compound	symmetry	case	method	lowest optical phonon at the zone centre (negative if imaginary) [cm⁻¹]
CsI5PbSn	Fmmm	-	MACE-MPA-0 (machine-learned potential)	-52.89
KLaO6Zr2	P4/mmm	at the lattice parameters of KLaTi2O6	PBE	-134.3
Hf4CP3	Pmmm	-	MACE-MPA-0 (machine-learned potential)	51.68
LuAgTa4O12	P-1	-	PET-MAD-S 1.6 (machine-learned potential)	55.76
BiCuIP	R3m	-	LDA	59.55
GeSi2	C2/m	-1.5% (001) biaxial strain	Tersoff (force field)	153.2
dimagnesium plumbide	Fm-3m	uniaxial [001] strain of -3%	PET-OMat-S (machine-learned potential)	162.9
BaMnSn2	I4/mmm	-	PET-OMat-S (machine-learned potential)	20.83